crystal	symmetry	system	functional	remark	result
InN in the P63mc structure containing 8.9×10²⁰ selenium impurities per cubic centimeter on 2.78% of the nitrogen lattice positions	-	neutral dopants in a periodic supercell, undoped r2SCAN lattice parameters, without SOC	LAK on r2SCAN geometries	the same calculation in HSE06 missed its lab check	optical effective mass along c (undoped host with as many electrons in rigid bands) 0.391 m_e; optical effective mass perpendicular to c (undoped host with as many electrons in rigid bands) 0.425 m_e
CaTiO3 (perovskite, 8 f.u. cell, 1 Bi in place of Ca, 1 Sc in place of Ti)	-	one SQS supercell relaxed to zero stress, P1 symmetry, apc ≤ bpc ≤ cpc, monodomain, fixed-strain response at T = 0 K	PBEsol	the same calculation in r2SCAN+rVV10 missed its lab check; the perovskite cell's tilts and polarity may come from its cation order; functionals disagree on how polar it is; the cell is polar, so this may be a frozen ferroelectric's response; r2SCAN+rVV10 overestimates undoped CaTiO3's permittivity	lowest principal static permittivity 94.5; middle principal static permittivity 126; highest principal static permittivity 144
adsorbate-free W(110)	-	C atom (bonded to 3 H and Al) of intact adsorbed AlMe2(OiPr), 0.88 nm⁻² coverage	r2SCAN on r2SCAN+rVV10 geometries	at best metastable, as a reacted form is lower	Bader charge of C (ground state) -0.71 e; Bader charge of C (with the core hole, counting its charge) -1.37 e; adsorbate's gain of Bader electrons with the core hole (which overstates the charge transfer) 0.65
Mo(NH3)(CO)4* dissociation to Mo(CO)4* + NH3* on β-Mo2N(001) (Mo/N termination)	-	-	r2SCAN+rVV10//rev-vdW-DF2	this method puts whole depositions too far uphill; a bond is so stretched that an adsorbate may be little more than its pieces; a ligand is bound by another atom than usual; the program warned about an electronic state	reaction energy (each species adsorbed separately) 0.11 eV
reaction SiH3CH3* → CH3* + SiH3* on Si-terminated PtSi(011) (axes b < a < c) precovered with 4.4 PF3 per nm²	-	1.58 nm² surface supercell	rev-vdW-DF2	this method missed its lab check on clean surfaces' barriers; counts from the reactant's rearranged layer; the search may have missed a lower arrangement of the layer	energy of the transition state relative to the gas-phase reactant 0.92 eV; energy of the transition state less that on the clean surface, both relative to the gas -0.01 eV
NiSi	Pnma	free-standing 1.28 nm thick (100) film, 20 atomic layers, both faces Si-terminated and cut 0.87 Å above the next Ni layer, with 5.4 O atoms/nm² adsorbed in an ordered layer on the top face	PBEsol on rescaled r2SCAN geometries	not checked against measurements	adsorption energy per O atom (against ½ O2, negative if bound, without zero-point energy) -3.20 eV
AlH(CH3)/RuAl(100) (Al termination, CH3 precoverage 6.5 nm⁻²)	-	1.07 nm² surface supercell	r2SCAN+rVV10//rev-vdW-DF2	the same calculation in rev-vdW-DF2 missed its lab check on clean surfaces	formation energy (against Al(s) and CH4(g)) 0.44 eV; change in adsorption energy from the clean surface (positive if weaker) 0.22 eV
β-Ga2O3	C2/m	In on Ga's site next to Si on Ga's site, charge +1, at a 6-fold site of Ga and a 4-fold site of Ga, C1 symmetry, local vibrational mode: the 2nd highest of 4	r²SCAN	its lab check passed, but had no case like this	isotope shift of the harmonic wavenumber (³⁰Si in place of ²⁸Si at the defect's Si) -10.9 cm-1; isotope shift of the harmonic wavenumber (¹⁸O in place of ¹⁶O at an O 1.64 Å from the defect's Si) -16.9 cm-1
a shorted capacitor of tetragonal (P4mm) PbZr0.5Ti0.5O3 (001) between O-ended RuO2(101) electrodes	-	11 cation planes thick, ending in (Zr,Ti)O2, ordered alloy, rutile RuO2 strained to fit the film, abrupt single-domain model	spin-polarized r2SCAN+rVV10 on geometries relaxed without spin	the same calculation in HSE06 missed its lab check; the electrode is strained by up to 5.5%; an electrode reconstructed; sensitive to spin	electron barrier (interface that the polarization points away from) 2.34 eV; electron barrier (interface that the polarization points toward) 1.06 eV; hole barrier (interface that the polarization points away from) 0.50 eV; hole barrier (interface that the polarization points toward) 1.77 eV
cubic C	Fd-3m, no. 227	ruthenium on a lattice site (Ru_C), charge-neutral	r2SCAN + T-matrix	not checked against measurements	lowest resonant phonon-scattering frequency (sharp or broad, from the scattering phase shifts) 6.5 THz
α-Al2O3	-	fluorine in an interstitial position (F_i), defect charge +1, concentration 1e20 cm⁻³, carrier-phonon scattering not included	r2SCAN + T-matrix and Boltzmann transport	this method missed its lab check on dopants that give free carriers; the defect's scattering is probably a little low	mean phonon-defect scattering rate (2 THz) 2.4 ns⁻¹; mean phonon-defect scattering rate (3 THz) 20 ns⁻¹; mean phonon-defect scattering rate (4 THz) 190 ns⁻¹; mean phonon-defect scattering rate (6 THz) 150 ns⁻¹; mean phonon-defect scattering rate (8 THz) 130 ns⁻¹; mean phonon-defect scattering rate (12 THz) 140 ns⁻¹
W(NtBu)2(NMe2)2 adsorbed on bare In0.5Ga0.5As(110)	-	non-dissociative adsorption, θ = 0.51 nm⁻²	r2SCAN+rVV10	this method missed its lab check; the alloy is an ordered stand-in	adsorption energy (negative if bound) -1.48 eV
amorphous gallium-zinc oxide (1:5 Ga:Zn)	-	Ga atom (bonded to 4 O; 3.04 Å from the defect) at an O vacancy holding one H (charge +1; as H on metal; the missing O was bonded to 1 Ga and 3 Zn; nearest metals Zn at 1.7 Å, Zn at 2.1 Å, Zn at 2.2 Å, Ga at 3.0 Å and Zn at 3.4 Å)	HSE06 on r2SCAN geometries	such values missed their lab check; a learned potential made the glass	quadrupole coupling C_Q of ⁷¹Ga 25.7 MHz
diamond-cubic Ge	-	nickel on a lattice site (Ni_Ge), neutral, defect concentration 1 × 10²⁰ cm⁻³	r2SCAN + T-matrix and Boltzmann transport	this method missed its lab check; rough, as its electronic state depends on the k-points	mean phonon-defect scattering rate from the mass change alone (0.5 THz) 0.00040 ns⁻¹; mean phonon-defect scattering rate from the mass change alone (1 THz) 0.0071 ns⁻¹; mean phonon-defect scattering rate from the mass change alone (1.5 THz) 0.047 ns⁻¹; mean phonon-defect scattering rate from the mass change alone (2 THz) 0.36 ns⁻¹; mean phonon-defect scattering rate from the mass change alone (3 THz) 1.4 ns⁻¹; mean phonon-defect scattering rate from the mass change alone (4 THz) 0.76 ns⁻¹
the aqueous oxidation of the Si-Si bond of SiF3-SiH(SiH3)2 (a cluster model of silicon) by H2O2	-	3 further explicit waters, etchant at 1 mol/L, multistep oxidation	LC-ωPBE-D3(BJ)/SMD//B3LYP-D4	this method missed its lab check	Gibbs energy barrier at 25 °C (largest rise from the reactants or any minimum reached first) 77.1 kJ/mol; log10 of the Eyring rate per bond in s⁻¹ (25 °C, 1 mol/L of etchant) -0.7
a-InGaZnO4 (6.9 OH/nm²)	-	band of the symmetric C-H stretch of CH3 bonded to C (one mode per cell) at the reacting site before the step O-H* + O-ZnEt* → (O)2Zn* + C2H6 (earlier: ZnEt2 binds at O-H and loses Et as C2H6), 1.2 nm² supercell	PBEsol	one small patch, and a learned potential made the glass	mean length of the stretching bonds 1.106 Å
amorphous indium-zinc oxide (5:1 In:Zn)	-	O atom (bonded to 4 In; 3.38 Å from the defect) (the lower in coupling of 2 such) at interstitial H (charge +1; as a hydroxyl; nearest metals Zn at 2.4 Å, In at 2.6 Å, In at 2.7 Å, In at 3.0 Å and In at 3.1 Å)	HSE06 on r2SCAN geometries	such values missed their lab check; a learned potential made the glass	quadrupole coupling C_Q of ¹⁷O -2.67 MHz
periclase (MgO)	-	nitrogen-for-oxygen substitution (N_O), charge +4, Cs symmetry, local vibrational mode: the 4th highest of 4, mainly a stretch of Mg-N	r²SCAN	may lie within the host's longitudinal optical band	share of the mode's kinetic energy (on a Mg 1.96 Å from the defect's N) 0.27; share of the mode's kinetic energy (on the defect's N) 0.25; share of the mode's kinetic energy (on a nearby O, the highest in share of 3 such) 0.12; share of the mode's kinetic energy (on a nearby O, the 2nd highest in share of 3 such) 0.10; share of the mode's kinetic energy (on a nearby O, the 3rd highest in share of 3 such) 0.03; angle of the motion from a ⟨111⟩ direction (for the defect's N) 2 degrees
single Ru adatom on Ta(110) with 0.25 ML Ge substituted into the top layer	-	-	r2SCAN+rVV10	not checked against measurements; probably depends on the cell's size; the clean slab's structure differs between functionals; the added element's arrangement is assumed	hopping diffusion barrier in the easiest direction 1.206 eV
GaP	F-43m	recoiling Ga atom, bonded to 4 P, 144-atom cell at 0 K, kicked about 3° off [110], 38° from pointing at a bonded neighbour, on a line that passes 0.2 Å from the Ga atom 3.9 Å ahead, one trajectory after a recoil of 14.3 eV	RPBE on r2SCAN geometries	not checked against measurements	potential energy over the perfect crystal's (at the trajectory's highest frame) 9.63 eV
amorphous SiO2 with 4.1 OH per nm²	-	band of the bend of OH bonded to Si (mixed with the antisymmetric Si-O stretch of OH bonded to Si; the 3rd highest in wavenumber of 3 such; one mode per cell) at the reacting site before the step O-H* + (O)2Hf(C5H5)(NMe2)* → (O)3Hf(C5H5)* + HNMe2 (earlier: HfCp(NMe2)3 binds at O-H and loses NMe2 as HNMe2, then the grafted group loses NMe2 as HNMe2 to another O-H), 1.5 nm² cell	r2SCAN+rVV10	one small patch, and a learned potential made the glass	share of the named motion in the band 58 %
SiH3 adsorbed on Si-terminated tetragonal MoSi2(112) precovered with 1.8 C6H6 per nm²	-	1.65 nm² cell	RPBE//rev-vdW-DF2	the same calculation in rev-vdW-DF2 missed its lab check on clean surfaces; an adsorbed state may be short-lived	formation energy (against SiH4(g) and H2(g)) -0.18 eV
gaseous SiMe3(Me-amd)	-	name: (N,N'-dimethylacetamidinato)trimethylsilane	G0W0@ωB97X-D3(BJ)//ωB97X-D3(BJ)	not checked against measurements	binding energy of occupied level 16 (counted from the highest, with levels of like energy grouped) 21.2 eV; binding energy of occupied level 17 (counted from the highest, with levels of like energy grouped) 21.7 eV; binding energy of occupied level 18 (counted from the highest, with levels of like energy grouped) 22.8 eV; binding energy of occupied level 19 (counted from the highest, with levels of like energy grouped) 23.6 eV; binding energy of occupied level 20 (counted from the highest, with levels of like energy grouped) 26.7 eV; binding energy of occupied level 21 (counted from the highest, with levels of like energy grouped) 28.9 eV
bare Ni(111) substrate	-	ordered monolayer of the phosphonic acid C12H11O3P (R-PO(OH)2 → RPO3H* + ½ H2, R = biphenyl-4-yl), molecular coverage 3.21 nm⁻², 1 per periodic cell	optB88-vdW on rev-vdW-DF2 geometries	not checked against measurements; uncertain by about 0.2 μB	change in the ferromagnetic slab's spin moment on coating 0.2 μB per molecule